Calculated properties

formula & symmetry & functional & result \\
\hline
P31c Si₃N₄ (101̄0) with a Fd3̄m MgAl₂O₄ (110) overlayer & - & r²SCAN+rVV10 & work of separation per unit area 3.14 J/m^2; shortest interatomic distance across the interface 1.62 Å; dipole-induced potential shift at the interface -1.95 eV \\
P63mc PbI2(0001) [4H polytype] on R3m InSe(0001) & - & r²SCAN+rVV10 & work of separation per unit area 0.168 J/m^2; shortest interatomic distance across the interface 3.74 Å; dipole-induced potential shift at the interface -0.0597 eV \\
F4̄3m CdS (110) on top of Pca2₁ PtGeSe (010), lattice match 2 & - & r²SCAN+rVV10 with HSE06 band edges & valence band offset ΔEv (positive if lower in PtGeSe) -1.17 eV; conduction band offset ΔEc (positive if lower in PtGeSe) 0.0462 eV \\
P42/mnm MgTa2O6(100) on Fm-3m GeTe(100) & - & r²SCAN+rVV10 with HSE06 band edges & valence band offset ΔEv (positive if lower in GeTe) -4.34 eV; conduction band offset ΔEc (positive if lower in GeTe) -0.178 eV \\
Hf₁₈Mo₈B₃ & C2/m, No. 12 & r2SCAN & net magnetic moment μ 0.00 μB/atom \\
R3m MoS₂ (0001) with a P6₃mc AlN (0001)A overlayer & - & r²SCAN+rVV10 & work of separation per unit area 0.759 J/m^2; shortest interatomic distance across the interface 2.54 Å; dipole-induced potential shift at the interface -0.0458 eV \\
I4/mcm TiSb₂ (110) with a Pnma NiGe (001) overlayer & - & r²SCAN+rVV10 & work of separation per unit area 2.43 J/m^2; shortest interatomic distance across the interface 2.52 Å; work function difference (NiGe minus TiSb₂) -0.00916 eV \\
P4₂/mnm SnO₂ (100) with a Fm3̄m SrF₂ (110) overlayer & - & r²SCAN+rVV10 & work of separation per unit area 0.671 J/m^2; shortest interatomic distance across the interface 2.05 Å; dipole-induced potential shift at the interface -2.40 eV \\